Simulation summary

[HSE06 ΔSCF] HfO2/SiO2 (IL)/Si(001), Si atom (bonded to 3 O at 1.61 to 1.62 Å and 1 Si at 2.31 Å; bonded to the added O; 0.2 Å into the Si from the Si/SiO2 interface at the channel's upper face) at interstitial O (charge 0; 0.8 Å into the Si from the Si/SiO2 interface at the channel's upper face) in a stack (remark: atoms' shifts narrowly missed their lab check; one small model of the interface; the frozen core made Si's shifts 12% too large in test molecules): Si 2p core-level shift relative to the mean binding energy inside defect-free Si = 2.25 eV
[PBEsol on r2SCAN geometries] added Sb atom in a-La2O3, EF at midgap (remark: not checked against measurements; a learned potential made the glass; this method may prefer other sites): stable charge state q = 3 e
[transition-state theory on ωB97M-V//r2SCAN+rVV10] otherwise hydrogen-terminated diamond(111), reaction H(g) + CH3* → CH4(g) (abstraction by a radical) at a surface C atom, H on an adjacent C, 0.88 nm² surface cell (remark: r2SCAN+rVV10 missed its lab check on barriers): base-10 logarithm of the per-site rate (s⁻¹, per free site) of barrier crossing from the gas at 1 Torr and 700 °C = -1.9, base-10 logarithm of the per-site rate (s⁻¹, per free site) of barrier crossing from the gas at 1 Torr and 900 °C = -0.6, base-10 logarithm of the per-site rate (s⁻¹, per free site) of barrier crossing from the gas at 1 Torr and 1100 °C = 0.3
[ωB97X-D3(BJ)] pre-reaction complex of the gas-phase ligand exchange TaH2Br3 + BH3 → TaH3Br2 + BH2Br, singlet state: ΔS with respect to the free reactants at 298 K and 1 bar = -150.3 J/(mol K), bond length d_Ta–B of the additional bond between the two reacting species = 2.18 Å, Mayer bond order for the additional inter-reactant Ta-B bond = 0.61, bond length d_Ta–H of the additional bond between the two reacting species = 2.02 Å, Mayer bond order for the additional inter-reactant Ta-H bond = 0.30, bond length d_H–B of the additional bond between the two reacting species = 1.26 Å